First-principles data

- C20H14N2O (P-1): r²SCAN+rVV10 principal EFG component V_zz at the O site -17.6 ×10²¹ V/m², electric field gradient asymmetry η at the oxygen nucleus 0.16, absolute value of the nuclear quadrupole coupling constant of oxygen 10.9 MHz, max. NQR freq. (O) 3.24 MHz